V3Mo5 (P4/mmm), W substituting for V (site 1 of 2), 1 in 12 by r2SCAN -> density of states within about 0.4 eV of the Fermi level 0.562 states/eV per atom
Cr4InAlC2 (P-6m2), (11-20) surface, 4.3 Å film by LDA -> density of states within about 0.2 eV of the Fermi level 0.695 states/eV per atom, spin polarisation near the Fermi level 32.32 %, largest spin moment on one atom 1.736 μB
TaNbInC (#187), Ta_In^0 defect (next to 6 In and 6 Ta), supercell of 32 atoms by PBEsol -> density of states within about 0.4 eV of the Fermi level 0.390 states/eV per atom
Na4H4ClF7 (Cm) by HSE06 -> volume 12.5 Å³ per atom
Sr4SbTe3 (#221), V_Te^0 defect, supercell of 32 atoms by OFR2 -> density of states within about 0.4 eV of the Fermi level 0.449 states/eV per atom
ZnV2O4 (#141), Mg_V defect, substituted fraction x = 1/8 by LDA -> density of states within about 0.4 eV of the Fermi level 0.581 states/eV per atom, spin polarisation near the Fermi level -0.29 %, net spin moment of the cell 1.157 μB, largest spin moment on one atom 1.315 μB
Hf3V2Se9Te (#156), Ga_V defect (next to 6 Se), substituted fraction x = 1/6 by HSE06+D3(BJ) -> net spin moment of the cell 5.024 μB, largest spin moment on one atom 1.790 μB
Ca2In3 (#43), (100) surface, 10.8 Å thick layer by r2SCAN -> density of states within about 0.2 eV of the Fermi level 0.604 states/eV per atom
CsSnBiI6 (P-31c) by r2SCAN -> theoretical band gap 2.50 eV
NbSe2I2, neutral Nb vacancy in a sheet, 30-atom cell, from the pure elements by PBEsol -> defect formation energy 4.27 eV
Sr2Ag4TeS3 (Amm2) by PET-MAD-S 1.6+D3(BJ) (machine-learned potential) -> volume 22.7 Å³ per atom
LiNbO3-type MgTiO3 (#161), Bi_Ti defect, substituted fraction x = 1/8 by optB88-vdW (remark: doubtful: it includes the strain energy of another functional's geometry) -> substitution energy 8.15 eV
Sn2Ge2S3Se5, Ga_Ge defect (next to 2 S and 4 Se) in a sheet, substituted fraction x = 1/4 by rev-vdW-DF2 (remark: doubtful) -> work function 6.30 eV
Mn3Fe (P63/mmc), (10-11) surface, 11.5 Å film by PBEsol -> density of states within about 0.2 eV of the Fermi level 1.363 states/eV per atom
Ti2W5C3N4 (#156) by GAM -> density of states within about 0.4 eV of the Fermi level 0.377 states/eV per atom
HgZnS2 (#122), Ga_Zn defect, substituted fraction x = 1/8 by r2SCAN -> substitution energy 0.94 eV
BSi2P (I-42d), As substituting for P, 1 in 16 by r2SCAN -> lattice constant a 4.974 Å, lattice constant c 9.872 Å, mean distance from the doped site to its 4 nearest neighbours 2.357 Å, change in volume per atom 0.411 %
FeCo8 (I4/mmm), (100) surface, 3.7 Å film by r2SCAN (remark: doubtful: it includes the strain energy of another functional's geometry) -> surface energy 2.66 J/m²
La2TiIr4Ge3 (#115), Ti_Ge^0 defect (4-fold site), supercell of 30 atoms by r²SCAN+SOC (remark: doubtful: the average over energy may be far from the value at the Fermi level itself, and can even change the other way) -> density of states within about 0.4 eV of the Fermi level 0.600 states/eV per atom
Sr2VInAl2S8 (#111) by r2SCAN -> transverse speed of sound in a polycrystal 2.506 km/s, elastic Debye temperature 284.7 K
Sc2IrAl (#123), (110) surface, 11.6 Å thick layer by PET-OMat-S (machine-learned potential) -> surface energy 1.33 J/m²
CuAsO4 (I41md) by LDA (remark: doubtful: it includes the strain energy of another functional's geometry) -> energy of formation -1.09 eV per atom
Hf3Zr2Ge3 (#193), As_Ge defect, substituted fraction x = 1/12 by PET-OMat-S (machine-learned potential) -> substitution energy -0.45 eV
AuAg3 (C2/m), (010) surface, 8.6 Å film by r2SCAN -> density of states within about 0.2 eV of the Fermi level 0.288 states/eV per atom